First-principles data

Within PBEsol on HSE06 geometries, a pair made of a nitrogen-site vacancy and a manganese atom occupying a gallium lattice site (VN–MnGa) in GaN (charge +3, spin 2, about Cs symmetry, nucleus: Ga with 4 N at 1.92 to 1.95 Å, 3.26 Å from the atom with the most spin, mean of 2 alike) is found to have an e²qQ/h for ⁶⁹Ga of -9.40 MHz and a N↑ − N↓ in the atom's Voronoi cell of 0.017 electrons.